{"formula": "α-cristobalite SiO₂(101) surface with 4.9 single silanol groups per nm²", "case": "band of the Hf-Cl stretch of Cl bonded to Hf (mixed with the Hf-O stretch of OH bonded to Hf and Si; the lower in wavenumber of 2 such; one mode per cell) at the reacting site after the step O-HfCl3* + MeOH → O-HfCl2(OMe)* + HCl (earlier: HfCl4 binds at O-H and loses Cl as HCl), cell area 1.6 nm²", "xc": "PBEsol", "remark": "not checked against measurements; the product may have lower forms; less sure, as it couples to atoms that were held; rough, from few k-points", "infrared intensity (per cell, summed over both in-plane directions) [km/mol]": 36}